Simulation summary

Within r2SCAN+rVV10, the reaction O-Hf(NMe2)3* + H2O → O-Hf(NMe2)2(OH)* + HNMe2 (co-reactant's ligand exchange; following O-H* + Hf(NMe2)4 → O-Hf(NMe2)3* + HNMe2; the grafted Hf is bonded to one O and one OH of the surface) on amorphous HfO2 with 6.7 OH per nm² (1.19 nm² cell) (remark: one patch of a glass that a learned potential made) is found to have a zero-point energy correction to the activation energy from the adsorbed state of -0.11 eV, a ZPE correction to the apparent activation barrier, measured from the separated reactants of -0.01 eV, a ΔZPE_ads before reaction of 0.11 eV and a zero-point vibrational energy (ZPVE) correction to the reaction energy between separated reactants and separated products of 0.08 eV.
Within transition-state theory on r2SCAN+rVV10, the reaction Si-H* + MoOCl4 → Si-MoOCl3* + HCl (ligand exchange on a hydrogen-ended surface) on silicon (100)-(2×1) surface, dimer dangling bonds each saturated by one H (A = 1.18 nm² per surface cell) (remark: not checked against measurements; a higher saddle may lie on the way; the path was followed in a higher electronic state) is found to have a decadic logarithm of the rate per available site in 1/s, from the gas phase over the barrier, at 1 Torr and 100 °C of -3.8, a decadic logarithm of the rate per available site in 1/s, from the gas phase over the barrier, at 1 Torr and 200 °C of -2.8, a decadic logarithm of the rate per available site in 1/s, from the gas phase over the barrier, at 1 Torr and 300 °C of -2.2 and a decadic logarithm of the rate per available site in 1/s, from the gas phase over the barrier, at 1 Torr and 400 °C of -1.7.
Within LAK on r2SCAN geometries, an O atom (bonded to 1 In, 2 Ga and 1 Zn; 3.90 Å from the defect) at an O vacancy (charge +2; the missing O was bonded to 2 In, 1 Ga and 1 Zn; nearest metals Zn at 2.0 Å, Ga at 2.4 Å, In at 2.4 Å, In at 2.4 Å and Zn at 3.2 Å) in amorphous 2:1:2 indium-gallium-zinc oxide (remark: such values missed their lab check; a learned potential made the glass; includes a lasting rearrangement of the glass; the sign means little, as η is near 1) is found to have a ¹⁷O quadrupolar coupling constant C_Q of 2.75 MHz.
Hf5Ir3 in P63/mcm (relaxed using the r2SCAN functional) was studied in LAK + Boltzmann transport with a constant relaxation time (remark: the same calculation in r2SCAN missed its lab check on Hall coefficients for a constant mean free path; so anisotropic that a polycrystal's value can lie far from the mean), where its ordinary RH at 295 K (H ∥ a, low-field limit, negative if electron-like) equals -3.34 ×10⁻¹⁰ m³/C, its ordinary part of the weak-field Hall coefficient at 295 K for H//c (RH < 0 if electron-like) equals -24.7 ×10⁻¹⁰ m³/C and its direction-averaged ordinary low-field Hall coefficient RH at 295 K (negative for electrons) equals -10.5 ×10⁻¹⁰ m³/C.
Within r2SCAN with HSE06 band edges + a polaron self-interaction correction, a substitutional potassium impurity at the zirconium site in monoclinic zirconia in P21/c (remark: a charge may not be stable) is found to have a no-phonon line energy for electron trapping by the defect in charge state -2 of 3.49 eV, a Franck–Condon shift for electron capture at charge -2 of 1.30 eV, a mean phonon energy Eph for capture of an electron by the -2 charge state of 64 meV, a lower-bound Huang-Rhys factor for capture of an electron by the defect with charge -2 of 20.3, a classical activation energy for non-radiative electron capture by a centre of charge -2 of 0.93 eV and a PL band width W(300 K) for electron capture by the -2 state of 0.74 eV.
a proton bound to O at the 180° domain wall on (100) in tetragonal BaTiO3 (with a and b clamped to SrTiO3, charge +1, defect at (0, 0.5, 0.5) of the non-polar parent's cell, one defect per 65 Å² of wall) was studied in PBEsol on r2SCAN+rVV10 geometries (remark: not checked against measurements; uncorrected for its images' field, which can attract the wall), where its binding energy of the defect to the domain wall, positive for attraction equals 0.014 eV and its energy difference between the two domains (absolute value) equals 0.000 eV.
gaseous TiI2 was studied in ωB97M-V//PBE0-D3(BJ), where its spin multiplicity 2S+1 of the electronic ground state equals 3.
Within r2SCAN with semicore states, an In atom (bonded to 5 O at 2.03 to 2.47 Å) in a-InGaZnO4 at a low density of 5.24 g/cm³ (defect-free, melt-quenched sample 6) (remark: such values missed their lab check, which had only other elements; a learned potential made the glass) is found to have a C_Q (e²qQ/h) of ¹¹⁵In of 229 MHz.